Simulation summary

hybrid DFT (HSE06) run on Hf1 S2 Se1 in P2₁/m, carriers: electrons finished: HSE06 minimum same-k energy spacing from the lowest conduction band to the next near the conduction band minimum (up to 5 eV) = 0.21 eV, HSE06-calculated limited DOS effective mass of electrons = 0.71 m_e
hybrid DFT (HSE06) run on Ba3AlSb3 in Cmce finished: HSE06 minimum same-k energy spacing from the lowest conduction band to the next near the conduction band minimum (up to 5 eV) = 0.33 eV
hybrid DFT (HSE06) run on RuBe3AlB in R3m finished: HSE06 minimum same-k energy spacing from the lowest conduction band to the next near the conduction band minimum (up to 5 eV) = 2.77 eV
hybrid DFT (HSE06) run on Bi1 Na1 Se2 in I4₁/amd finished: HSE06 minimum same-k energy spacing from the lowest conduction band to the next near the conduction band minimum (up to 5 eV) = 0.30 eV
hybrid DFT (HSE06) run on cooperite (platinum(II) sulfide) finished: HSE06 minimum same-k energy spacing from the lowest conduction band to the next near the conduction band minimum (up to 5 eV) = 1.56 eV, HSE06-calculated limited DOS effective mass of electrons = 0.96 m_e
hybrid DFT (HSE06) run on HgS (mercury sulfide) in Pnma finished: HSE06 minimum same-k energy spacing from the lowest conduction band to the next near the conduction band minimum (up to 5 eV) = 0.00 eV
hybrid DFT (HSE06) run on Cd3 Se4 Te1 Zn2 in Imm2 finished: HSE06 minimum same-k energy spacing from the lowest conduction band to the next near the conduction band minimum (up to 5 eV) = 1.85 eV, HSE06-calculated limited DOS effective mass of electrons = 0.12 m_e
hybrid DFT (HSE06) run on ScSbSe2S in Pnma, carriers: electrons finished: HSE06 minimum same-k energy spacing from the lowest conduction band to the next near the conduction band minimum (up to 5 eV) = 0.00 eV
hybrid DFT (HSE06) run on SbTeI (antimony telluroiodide) in Pnma, carriers: electrons finished: HSE06 minimum same-k energy spacing from the lowest conduction band to the next near the conduction band minimum (up to 5 eV) = 0.00 eV, HSE06-calculated limited DOS effective mass of electrons = 0.71 m_e
hybrid DFT (HSE06) run on O2 Sb2 Sr5 in Ima2 finished: HSE06 minimum same-k energy spacing from the lowest conduction band to the next near the conduction band minimum (up to 5 eV) = 0.02 eV, HSE06 max(⟨m_e*⟩, ⟨m_h*⟩) = 0.39 m_e
hybrid DFT (HSE06) run on S1 Se2 Zr1 in P2₁/m, carriers: both finished: HSE06 minimum same-k energy spacing from the lowest conduction band to the next near the conduction band minimum (up to 5 eV) = 0.16 eV, smallest principal hole effective mass (HSE06) = 0.53 m_e, largest principal hole effective mass (HSE06) = 5.97 m_e, assured hole density-of-states effective mass (HSE06) = 3.05 m_e, valence band complexity factor N_v*K* from HSE06 = 4.2, assured HSE06 complexity factor for holes = 4.0
hybrid DFT (HSE06) run on Bi2Te3 in R-3m finished: HSE06 minimum same-k energy spacing from the lowest conduction band to the next near the conduction band minimum (up to 5 eV) = 0.47 eV
hybrid DFT (HSE06) run on SiP in P-6c2, carriers: electrons finished: HSE06 minimum same-k energy spacing from the lowest conduction band to the next near the conduction band minimum (up to 5 eV) = 0.00 eV, HSE06-calculated limited DOS effective mass of electrons = 1.49 m_e
hybrid DFT (HSE06) run on As2 Ge2 Se5 in P-3m1 finished: HSE06 minimum same-k energy spacing from the lowest conduction band to the next near the conduction band minimum (up to 5 eV) = 0.22 eV, HSE06-calculated limited DOS effective mass of electrons = 1.15 m_e
hybrid DFT (HSE06) run on Co1 Sb1 Se1 in P2₁3, carriers: both finished: HSE06 minimum same-k energy spacing from the lowest conduction band to the next near the conduction band minimum (up to 5 eV) = 0.00 eV, smallest principal hole effective mass (HSE06) = 0.36 m_e, largest principal hole effective mass (HSE06) = 0.36 m_e, assured hole density-of-states effective mass (HSE06) = 1.26 m_e, valence band complexity factor N_v*K* from HSE06 = 6.5, assured HSE06 complexity factor for holes = 6.5
hybrid DFT (HSE06) run on Al1 C3 N1 Si3 in R3m finished: HSE06 minimum same-k energy spacing from the lowest conduction band to the next near the conduction band minimum (up to 5 eV) = 1.91 eV
hybrid DFT (HSE06) run on Ge1 Sn1 Te2 in R3m finished: HSE06 minimum same-k energy spacing from the lowest conduction band to the next near the conduction band minimum (up to 5 eV) = 0.18 eV
hybrid DFT (HSE06) run on Cd2 F7 Ga1 in P2₁/c finished: HSE06 minimum same-k energy spacing from the lowest conduction band to the next near the conduction band minimum (up to 5 eV) = 1.58 eV
hybrid DFT (HSE06) run on Al1 C1 O1 Sc1 in P-3m1 finished: HSE06 minimum same-k energy spacing from the lowest conduction band to the next near the conduction band minimum (up to 5 eV) = 1.08 eV, HSE06-calculated limited DOS effective mass of electrons = 1.72 m_e
hybrid DFT (HSE06) run on La1 O1 Sb1 Zn1 in P4/nmm, carriers: both finished: HSE06 minimum same-k energy spacing from the lowest conduction band to the next near the conduction band minimum (up to 5 eV) = 1.06 eV, smallest principal hole effective mass (HSE06) = 0.24 m_e, largest principal hole effective mass (HSE06) = 2.01 m_e, assured hole density-of-states effective mass (HSE06) = 0.42 m_e, valence band complexity factor N_v*K* from HSE06 = 1.4, assured HSE06 complexity factor for holes = 1.4
hybrid DFT (HSE06) run on Al1 Ge1 O3 in P-31m, carriers: both finished: HSE06 minimum same-k energy spacing from the lowest conduction band to the next near the conduction band minimum (up to 5 eV) = 2.16 eV, smallest principal hole effective mass (HSE06) = 0.33 m_e, largest principal hole effective mass (HSE06) = 1.64 m_e, assured hole density-of-states effective mass (HSE06) = 0.90 m_e, valence band complexity factor N_v*K* from HSE06 = 1.5, assured HSE06 complexity factor for holes = 1.5
hybrid DFT (HSE06) run on HfTiS6 in P-1, carriers: electrons finished: HSE06 minimum same-k energy spacing from the lowest conduction band to the next near the conduction band minimum (up to 5 eV) = 0.43 eV, HSE06-calculated limited DOS effective mass of electrons = 0.91 m_e
hybrid DFT (HSE06) run on Br2 Ca2 O1 in Ibam, carriers: electrons finished: HSE06 minimum same-k energy spacing from the lowest conduction band to the next near the conduction band minimum (up to 5 eV) = 1.45 eV
hybrid DFT (HSE06) run on O2 Sn1 Zn1 in Pmn2₁ finished: HSE06 minimum same-k energy spacing from the lowest conduction band to the next near the conduction band minimum (up to 5 eV) = 1.04 eV, HSE06-calculated limited DOS effective mass of electrons = 1.00 m_e
hybrid DFT (HSE06) run on Be2 P2 Se1 Sn1 in I-4m2 finished: HSE06 minimum same-k energy spacing from the lowest conduction band to the next near the conduction band minimum (up to 5 eV) = 0.36 eV
hybrid DFT (HSE06) run on Al2 As3 Ga1 Si2 in P6₃mc finished: HSE06 minimum same-k energy spacing from the lowest conduction band to the next near the conduction band minimum (up to 5 eV) = 0.00 eV, HSE06-calculated limited DOS effective mass of electrons = 1.59 m_e
hybrid DFT (HSE06) run on In1 Sc1 Se2 in R-3m finished: HSE06 minimum same-k energy spacing from the lowest conduction band to the next near the conduction band minimum (up to 5 eV) = 0.21 eV, HSE06-calculated limited DOS effective mass of electrons = 1.84 m_e
hybrid DFT (HSE06) run on Cd1 Mg1 Te4 Zn2 in Cm, carriers: both finished: HSE06 minimum same-k energy spacing from the lowest conduction band to the next near the conduction band minimum (up to 5 eV) = 1.02 eV, smallest principal hole effective mass (HSE06) = 0.37 m_e, largest principal hole effective mass (HSE06) = 1.13 m_e, assured hole density-of-states effective mass (HSE06) = 0.53 m_e, valence band complexity factor N_v*K* from HSE06 = 1.0, assured HSE06 complexity factor for holes = 1.0
hybrid DFT (HSE06) run on Rb1 Te2 Y1 in P6₃/mmc finished: HSE06 minimum same-k energy spacing from the lowest conduction band to the next near the conduction band minimum (up to 5 eV) = 0.13 eV
hybrid DFT (HSE06) run on Hf3 O1 S5 in P2₁/m, carriers: electrons finished: HSE06 minimum same-k energy spacing from the lowest conduction band to the next near the conduction band minimum (up to 5 eV) = 0.00 eV, HSE06-calculated limited DOS effective mass of electrons = 1.21 m_e
hybrid DFT (HSE06) run on Ge2 S1 Se1 in P2₁/m finished: HSE06 minimum same-k energy spacing from the lowest conduction band to the next near the conduction band minimum (up to 5 eV) = 0.58 eV, HSE06 conduction-band effective mass m* along the light-mass direction in the layer plane = 1.07 m_e, in-plane m*_e,max/m*_e,min (HSE06) = 1.6
hybrid DFT (HSE06) run on Ag2S3 in Fdd2 finished: HSE06 minimum same-k energy spacing from the lowest conduction band to the next near the conduction band minimum (up to 5 eV) = 0.01 eV, HSE06 DOS effective mass m*_d (electron or hole, whichever is larger) = 1.16 m_e